PBE0-D3(BJ) on r2SCAN+rVV10 geometries predicts that the reaction Sn-O + H2 → Sn-H + H-O of one molecule with one Sn-O bond in a-ZnSnO3 (at a 2.09 Å scissile bond chosen as representative, where the attacked tin has 6 O ligands and the leaving oxygen binds 2 Sn and 1 Zn at 98° and 108° to the bond) (remark: a learned potential made the glass; reducing the cations instead may be far more favourable) has a computed Eg (Γ point, TS) of 3.03 eV and a computed zone-centre energy gap of the cell at the product geometry of 3.18 eV.